Calculated properties

Compound & Symmetry & Case & Theory & Remark & Work function [eV] & observed \\
\hline
Ti$_3$Ru & P4/mmm & (110)-oriented surface, slab thickness = 6.4 Å & DFT-PBEsol & - & 4.33 & - \\
Mg$_2$Zr$_2$Zn & - & (001) film, ~10 Å thick, indexed on the ordered crystal's axes, outermost Mg replaced by Hg & HISS+SOC & - & 4.01 & - \\
PtPd$_2$Au & R$\bar{3}$m & (11$\bar{2}$0)-oriented surface, slab thickness = 11.1 Å & optB88-vdW & - & 5.29 & - \\
YbB$_{12}$ & Fm$\bar{3}$m & (001)-oriented surface, slab thickness = 7.5 Å & DFT-r2SCAN & - & 5.14 & YbB12 (phase not stated): work function 4.2 eV (compact sample, effective value at 1900 K, thermionic emission) \\
In3Se4 & - & neutral In vacancy (6-fold site) in a sheet, 28-atom cell & DFT-HSE06 & doubtful & 5.71 & - \\
Pt3Sn & P63/mmc & (0001) surface, 9.2 Å film & DFT-r2SCAN & - & 5.18 & - \\
Co$_6$Ga$_5$Al & Cmmm & (010)-oriented surface, slab thickness = 6.0 Å & N12 & - & 4.49 & - \\
Nb$_2$NiGe$_2$ & C2/m & (100)-oriented surface, slab thickness = 8.6 Å & vdW-DF3-opt1 & - & 4.43 & - \\